Simulation summary

Task: estimate the PW91 result for the (11-20) face of trigonal Cs2PtC2 (cesium platinum carbide) (P-3m1, no. 164) (11.5 Å film).
Answer: valence band maximum below the vacuum level 1.94 eV

Q: What does rev-vdW-DF2 give for tetragonal TaSiAs (P4/nmm, no. 129)?
A: The electronic density of states near the Fermi level (within about 0.4 eV) is 0.250 states/eV per atom.

Task: estimate the PBE+D3(BJ) result for I substituting for S (IS) in trigonal Pt2STe2Se (P3m1, no. 156) (1 in 4).
Answer: electronic density of states near the Fermi level (within about 0.4 eV) 0.353 states/eV per atom

Q: What does rigid-ion Morse (force field) give for the (100) face of tetragonal TiSnO4 (titanium tin oxide) (I-4m2, no. 119) (7.8 Å film)?
A: The specific surface energy is 1.67 J m⁻².